DFT results

Ca2LaN2 [R-3m], (11-20) surface, 7.4 Å film
functional: DFT-PBEsol
density of states N(E) averaged over approximately EF ± 0.2 eV: 0.207 states/eV per atom

tetragonal PdTi(110) surface [P4/mmm], 9.9 Å film
functional: HISS
density of states N(E) averaged over approximately EF ± 0.2 eV: 0.606 states/eV per atom

trigonal SSeZr [P3m1], Se-site As (As_Se) (site 4 of 4), 25% As
functional: RS-DDH
remark: doubtful
net spin magnetisation per cell: 0.360 μB
maximum local spin moment: 0.137 μB

rhombohedral Al3Cd2InO8 [R-3m]
functional: WC
calculated VBM–CBM gap: 1.9 eV

monoclinic BaSe2Te [C2/c]
functional: DFT-PBEsol
K0: 23 GPa

hexagonal Te12Th7 [P-6], neutral Te vacancy defect (v_Te) (site 1 of 4), 38-atom cell
functional: HISS
density of states N(E) averaged over approximately EF ± 0.4 eV: 0.224 states/eV per atom

hexagonal Cl3CoRb [P6_3/mmc], Co-site Cu (Cu_Co), 1 in 6
functional: DFT-PBEsol
a: 6.924 Å
c lattice constant: 5.754 Å
average bond length at the dopant site (6 nearest neighbors): 2.426 Å
ΔV/V (per-atom volumes): 0.192 %

monoclinic CdPb3SSe3(010) surface [Cm], 6.3 Å film
functional: DFT-PBEsol
specific surface energy: 0.5 J/m2

MoSi [P4/nmm], neutral Mo vacancy, 32-atom cell
functional: HISS
density of states N(E) averaged over approximately EF ± 0.4 eV: 0.297 states/eV per atom

trigonal Al3Mo2Zn9 [P-3m1], neutral Al antisite on the Zn site (Al_Zn) (next to 2 Al, 2 Mo and 6 Zn), 42-atom cell
functional: r²SCAN+D3(BJ)
density of states N(E) averaged over approximately EF ± 0.4 eV: 0.278 states/eV per atom

GaTaO4 [C2/m]
functional: DFT-r2SCAN
remark: doubtful
direction-averaged hole mass mh (harmonic mean): 5.206 m_0

tetragonal CMn2Sc2Si2 [I4/mmm]
functional: DFT-PBEsol
remark: without LO-TO splitting
highest optical phonon frequency at Γ: 659 cm^-1

rhombohedral MgO8S2Sr [R-3], O-site N (N_O) (3-fold site), 1 in 24
functional: r²SCAN+D3(BJ)-ATM
calculated largest gap near EF: 4.269 eV
calculated HOMO-LUMO gap: 1.789 eV

orthorhombic Cu2Y3 [Cmmm]
functional: DFT-HSE06
remark: doubtful: it includes the strain energy of another functional's geometry
E_f: -0.2 eV atom⁻¹

orthorhombic Ca2Ga2O5 [Ima2], O-site Ge (Ge_O) (4-fold site), 1 in 20
functional: DFT-PBEsol
calculated largest gap near EF: 0.492 eV
calculated HOMO-LUMO gap: 0.492 eV

Ti2SiGe3 [C222], neutral Ge-on-Si antisite, 36-atom cell
functional: DFT-r2SCAN
density of states N(E) averaged over approximately EF ± 0.4 eV: 0.363 states/eV per atom

monoclinic S2Si [P2_1/c], Si-site vanadium, 1 in 12
functional: r²SCAN+D3(BJ)
a: 6.241 Å
unit-cell parameter b: 7.726 Å
c lattice constant: 5.904 Å
average bond length at the dopant site (4 nearest neighbors): 2.213 Å
ΔV/V (per-atom volumes): 0.357 %

cubic BiPu4Sb3 [Pm-3m]
functional: DFT-PBEsol
magnetization M: 2.5 μB per atom

Au8Ag [I4/mmm]
functional: WC
density of states N(E) averaged over approximately EF ± 0.2 eV: 0.293 states/eV per atom

GaSe, Se-site Cl (Cl_Se) in a sheet, 1 in 18
functional: DFT-PBEsol
remark: doubtful
work function: 3.8 eV

cubic AlCoIrMn(110) surface [F-43m], 4.1 Å film
functional: DFT-HSE06
calculated VBM–CBM gap: 0.0 eV

skutterudite BaGe12Pt4, Pt-site Ag (Ag_Pt), 1 in 8
functional: r²SCAN+D3(BJ)+SOC
density of states N(E) averaged over approximately EF ± 0.4 eV: 0.443 states/eV per atom

Zr4C2SiSn [P-6m2], neutral C vacancy, 32-atom cell
functional: DFT (LDA)
density of states N(E) averaged over approximately EF ± 0.4 eV: 0.455 states/eV per atom

orthorhombic Hf5Ru6Sn [Immm], neutral Ru vacancy defect (v_Ru) (14-fold site), 24-atom cell
functional: DFT-PBEsol
density of states N(E) averaged over approximately EF ± 0.4 eV: 0.342 states/eV per atom